DFT results

According to HSE06, a complex of a substitutional carbon impurity at the boron site and a substitutional carbon impurity at the boron site in zincblende boron nitride (charge +1, spin 1/2, about Cs symmetry, nucleus: N with 1 C at 1.45 Å and 3 B at 1.57 to 1.60 Å, 1.45 Å from the atom with the most spin) has a smallest-magnitude principal value of the ¹⁴N hyperfine tensor of -3.30 MHz, an intermediate-magnitude principal value of the ¹⁴N hyperfine tensor of -6.86 MHz, a principal ¹⁴N hyperfine coupling constant of largest magnitude of -7.56 MHz and a core-polarization correction to the ¹⁴N Fermi-contact hyperfine coupling of 0.38 MHz.
At the HSE06 level, a substitutional manganese impurity at the aluminum site in wurtzite aluminium nitride (charge +2, spin 1, about C3v symmetry, nucleus: N with 1 Mn at 1.81 Å and 3 Al at 1.97 to 1.98 Å, 1.81 Å from the atom with the most spin) shows a smallest-magnitude principal value of the ¹⁴N hyperfine tensor of -0.52 MHz, an intermediate-magnitude principal value of the ¹⁴N hyperfine tensor of -0.52 MHz, a principal ¹⁴N hyperfine coupling constant of largest magnitude of -8.54 MHz and a core-polarization correction to the ¹⁴N Fermi-contact hyperfine coupling of 1.52 MHz.
According to HSE06, a substitutional osmium impurity at the gallium site in wurtzite gallium mononitride [P63mc, No. 186] (charge +3, spin 1, about C3v symmetry, nucleus: N with 1 Os at 1.88 Å and 3 Ga at 2.08 Å, 1.88 Å from the atom with the most spin) has a smallest-magnitude principal value of the ¹⁴N hyperfine tensor of 3.82 MHz, an intermediate-magnitude principal value of the ¹⁴N hyperfine tensor of 3.82 MHz, a principal ¹⁴N hyperfine coupling constant of largest magnitude of -4.22 MHz and a core-polarization correction to the ¹⁴N Fermi-contact hyperfine coupling of -4.10 MHz.
According to HSE06, a complex of a substitutional nitrogen impurity at the oxygen site and a substitutional titanium impurity at the magnesium site in magnesium monoxide [Fm-3m, No. 225] (charge 0, spin 1/2, about C4v symmetry, nucleus: N with 1 Ti at 1.89 Å and 5 Mg at 2.12 to 2.16 Å, part of the defect, 1.89 Å from the atom with the most spin) has a smallest-magnitude principal value of the ¹⁴N hyperfine tensor of -2.25 MHz, an intermediate-magnitude principal value of the ¹⁴N hyperfine tensor of -4.09 MHz, a principal ¹⁴N hyperfine coupling constant of largest magnitude of -4.09 MHz and a core-polarization correction to the ¹⁴N Fermi-contact hyperfine coupling of 2.01 MHz.